Simulation summary

PtNi2 (No. 164), neutral platinum-on-nickel antisite, 27-atom cell, Pt-rich | PET-OMat-S (machine-learned potential) | defect formation enthalpy ΔHf -0.24 eV
InAlO3 (R3m), neutral Al vacancy, 35-atom cell | DFT-PBE | total magnetic moment per cell 3 μ_B | maximum spin magnetic moment on a single atom 0.484 μ_B
stishovite (SiO2) (No. 136), (001) face, 4.0 Å film | DFT-PBEsol (remark: doubtful: it includes the strain energy of another functional's geometry) | specific surface energy 3.33 J/m^2; vs observed: SiO2 (amorphous): mean surface energy = 0.259 J/m² (296 K, heat of solution)
phenacite-type Ge3N4, neutral copper interstitial, 28-atom cell, Ge-rich | MACE-MPA-0 (machine-learned potential) | defect formation enthalpy ΔHf 2.14 eV
MoReS4 (Pmma) | DFT (LDA) | electronic DOS in a window of about ±0.4 eV centered on the Fermi energy 0.407 states/eV per atom
FeIn2S4 (No. 141), phosphorus-for-sulfur substitution, 1 in 16 | DFT-PBEsol | substitution energy E_sub 1.56 eV
CoNi2S4 (No. 70), iron-for-cobalt substitution, 1 in 4 | DFT (r2SCAN) (remark: doubtful) | substitution energy E_sub 0.32 eV
maldonite (Au2Bi) | DFT-PBEsol | cell parameter a 7.940 Å; vs observed: a = 7.96 Å (C15 (Cu2Mg type), diffraction)
KAgO2 (P21/c) | DFT-PBEsol (remark: doubtful) | average high-frequency dielectric constant 6.482 | n_avg (long-wavelength limit, mean over directions) 2.546
ordered Hf0.5Ti0.5Si(11-20) surface (No. 166), 5.7 Å film | DFT-PBE | vacuum work function 4.44 eV
WMo2Si6(001) surface (No. 21), 13.2 Å film | PET-OMAD-S (machine-learned potential) | specific surface energy 1.83 J/m^2
Sc2InN3(001) surface (No. 71), 19.4 Å film | DFT-PBE | E_vac − E_CBM 3.20 eV